formula	space group	system	method	result
barium arsenide BaAs2	Pc	(001) surface plane, Ba termination above BaAs, from the bulk band edges	r2SCAN+rVV10	ionization energy 3.28 eV
Ba4SrO5	I4/m	N on O's site, site 2b at 0 0 0.5	r2SCAN with HSE06 band edges	emission bandwidth at 300 K for hole capture by a center of charge -1 0.51 eV